According to optB88-vdW, tetragonal Al2 Ru1 (space group I4/mmm, tetragonal) ((001) biaxial strain, ε = -1%) has a lowest Γ-point phonon frequency excluding acoustic modes (imaginary reported as negative) of 245.2 cm⁻¹.
According to r2SCAN+D3(BJ), hexagonal Nb1 Se2 Te2 Tl1 (space group P-6m2, hexagonal) has a crystal density of 7.643 g/cm^3, an average nearest-neighbor distance of 2.816 angstrom, a length of lattice vector a of 3.796 angstrom, a c lattice constant of 12.37 angstrom and an average distance from the Tl site to its 6 nearest neighbors of 2.825 angstrom.